Computed values

compound	symmetry	case	functional	remark	result
Rh3Ni3Cu	Cm, monoclinic	-	SevenNet-l3i5 (machine-learned potential)	-	G_VRH 66.44 GPa; Hill-averaged Young's modulus 180.0 GPa; Poisson's ratio (Voigt–Reuss–Hill average) 0.355; polycrystalline longitudinal elastic wave velocity vl 5.343 km s⁻¹; shear sound speed (polycrystalline) 2.535 km s⁻¹; Debye temperature from elastic constants 365.1 K
In2AlAs2Sb	P-3m1, trigonal	-	PET-OMat-S (machine-learned potential)	-	G_VRH 20.64 GPa; Hill-averaged Young's modulus 55.25 GPa; single-crystal elastic constant C11 92.53 GPa; single-crystal elastic constant C12 45.82 GPa; single-crystal elastic constant C13 40.56 GPa; single-crystal elastic constant C33 77.26 GPa
Mg2AlTaO6	R3	on the lattice of Mg2ScTaO6	DFT (PBEsol)	-	G_VRH 73.81 GPa; Hill-averaged Young's modulus 184.8 GPa; single-crystal elastic constant C11 259.6 GPa; single-crystal elastic constant C12 82.58 GPa; single-crystal elastic constant C13 48.65 GPa
ordered LiTaSe0.5Te1.5	P3m1, trigonal	at 4 GPa	DFT (PBEsol)	-	G_VRH 49.67 GPa; Hill-averaged Young's modulus 123.6 GPa; single-crystal elastic constant C11 156.2 GPa; single-crystal elastic constant C12 42.40 GPa; single-crystal elastic constant C13 54.48 GPa
LuIn3	Pm-3m, cubic	on the lattice of NpIn3	SevenNet-l3i5 (machine-learned potential)	-	G_VRH 9.80 GPa; Hill-averaged Young's modulus 27.48 GPa; single-crystal elastic constant C11 57.05 GPa; single-crystal elastic constant C12 41.39 GPa; single-crystal elastic constant C44 11.39 GPa; Poisson's ratio (Voigt–Reuss–Hill average) 0.402
Sr3Mg2Ag2Bi4	P-3m1, trigonal	-	r2SCAN meta-GGA	-	G_VRH 24.91 GPa; Hill-averaged Young's modulus 61.80 GPa; single-crystal elastic constant C11 86.65 GPa; single-crystal elastic constant C12 33.80 GPa; single-crystal elastic constant C13 18.47 GPa; single-crystal elastic constant C33 55.69 GPa
NbRu7	Fm-3m, cubic	-	GFN1-xTB (tight binding)	-	G_VRH 142.5 GPa; Hill-averaged Young's modulus 349.5 GPa; single-crystal elastic constant C11 332.9 GPa; single-crystal elastic constant C12 152.9 GPa; single-crystal elastic constant C44 193.9 GPa; Poisson's ratio (Voigt–Reuss–Hill average) 0.226
NaPuCO5	P63/mmc, hexagonal	-	DFT (PBEsol)	-	G_VRH 24.44 GPa; Hill-averaged Young's modulus 61.96 GPa; single-crystal elastic constant C11 143.3 GPa; single-crystal elastic constant C12 60.46 GPa; single-crystal elastic constant C13 8.83 GPa; single-crystal elastic constant C33 44.74 GPa
MnNi2Al4	R-3m, rhombohedral	-	PET-OMat-S (machine-learned potential)	-	G_VRH 74.86 GPa; Hill-averaged Young's modulus 186.7 GPa; single-crystal elastic constant C11 229.9 GPa; single-crystal elastic constant C12 89.95 GPa; single-crystal elastic constant C13 57.02 GPa; single-crystal elastic constant C33 240.1 GPa
Cs3InF4	R3m	-	SevenNet-l3i5 (machine-learned potential)	-	G_VRH 6.62 GPa; Hill-averaged Young's modulus 16.97 GPa; single-crystal elastic constant C11 20.88 GPa; single-crystal elastic constant C12 7.95 GPa; single-crystal elastic constant C13 8.56 GPa; single-crystal elastic constant C33 25.06 GPa
Ge5Se7	C2/m	-	PET-OMat-S (machine-learned potential)	doubtful: it relaxed to a cell whose proportions differ from the given one's by over 8%	G_VRH 12.77 GPa; Hill-averaged Young's modulus 31.82 GPa; Poisson's ratio (Voigt–Reuss–Hill average) 0.245; polycrystalline longitudinal elastic wave velocity vl 2.731 km s⁻¹; shear sound speed (polycrystalline) 1.586 km s⁻¹; Debye temperature from elastic constants 179.3 K
HgPb2SnTe4	P2/m, monoclinic	-	MACE-MPA-0 (machine-learned potential)	-	G_VRH 11.34 GPa; Hill-averaged Young's modulus 30.91 GPa; Poisson's ratio (Voigt–Reuss–Hill average) 0.363; polycrystalline longitudinal elastic wave velocity vl 2.598 km s⁻¹; shear sound speed (polycrystalline) 1.204 km s⁻¹; Debye temperature from elastic constants 125.9 K
Ba2SnBi5	I4mm, tetragonal	-	PET-OMat-S (machine-learned potential)	-	G_VRH 4.47 GPa; Hill-averaged Young's modulus 12.72 GPa; single-crystal elastic constant C11 41.17 GPa; single-crystal elastic constant C12 25.67 GPa; single-crystal elastic constant C13 23.63 GPa; single-crystal elastic constant C33 28.55 GPa
CdZn3Te4	I-42m	-	Stillinger-Weber (force field)	-	G_VRH 20.79 GPa; Hill-averaged Young's modulus 54.94 GPa; single-crystal elastic constant C11 74.58 GPa; single-crystal elastic constant C12 41.81 GPa; single-crystal elastic constant C13 39.29 GPa; single-crystal elastic constant C33 71.70 GPa
ordered PtIn0.2Al0.8	P4/mmm, tetragonal	-	PET-OMAD-S (machine-learned potential)	doubtful: the cell is unstable against strain in DFT	G_VRH 17.00 GPa; Hill-averaged Young's modulus 49.28 GPa; single-crystal elastic constant C11 177.3 GPa; single-crystal elastic constant C12 167.0 GPa; single-crystal elastic constant C13 134.4 GPa; single-crystal elastic constant C33 237.8 GPa
Pb4GeTe5	R-3m, rhombohedral	-	PET-OMat-S (machine-learned potential)	-	G_VRH 19.88 GPa; Hill-averaged Young's modulus 50.83 GPa; single-crystal elastic constant C11 62.91 GPa; single-crystal elastic constant C12 19.22 GPa; single-crystal elastic constant C13 31.42 GPa; single-crystal elastic constant C33 54.70 GPa